According to PET-OMat-S (machine-learned potential), YZrNi4Al2 (P-6m2) has a shear modulus (Hill average) of 51.90 GPa, a Young's modulus (Hill average) of 135.6 GPa, an elastic constant C11 of 204.7 GPa, an elastic constant C12 of 94.66 GPa, an elastic constant C13 of 72.92 GPa and an elastic constant C33 of 170.7 GPa.
At the optB86b-vdW level, Pt7Cu (Fm-3m) shows a calculated band gap of 0.00 eV.
At the DFT-HSE06 level, SrAg2Ga (R-3m) (+0.8% uniaxial strain along [1-100]) shows a volume of 25.2 Å³ per atom.
At the MACE-MPA-0+D3(BJ) (machine-learned potential) level, Hg2Ga2O5 (R3m) shows a volume of 13.2 Å³ per atom.
According to DFT-HSE06, Cd3PbSe4 (Pm-3m) has an energy of formation of -0.56 eV per atom.
At the DFT-PBEsol level, Cs2RbTlCl4 (I4/mmm) (-1% uniaxial strain along [001]) shows a volume of 37.1 Å³ per atom.
At the DFT-PBEsol level, MnAlSn (I4mm) shows a lattice constant a of 3.230 Å, a lattice constant c of 8.666 Å, a density of 7.369 g/cm³ and a mean distance to the nearest neighbour of 2.599 Å.
According to mBEEF, RuFeO3 (Amm2) (remark: not the ground state) has a density of states within about 0.2 eV of the Fermi level of 0.333 states/eV per atom, a spin polarisation near the Fermi level of -77.12 % and a largest spin moment on one atom of 3.999 μB.
According to DFT-HSE06, BaAuAs (P-6m2) has a lowest optical phonon at the zone centre (negative if imaginary) of 73.69 cm⁻¹.
At the DFT-PBEsol level, Cd3MgS2Te2 (R3m) shows a volume of 28.8 Å³ per atom.
At the DFT-PBEsol level, GaSb (R-3m) shows a bulk modulus of 50 GPa. As measured, GaSb (F-43m) has a bulk modulus of 55 GPa (crystalline).
At the PET-MAD-S 1.6 (machine-learned potential) level, MgLaZnIn2 (I-4m2) shows a volume of 24.2 Å³ per atom.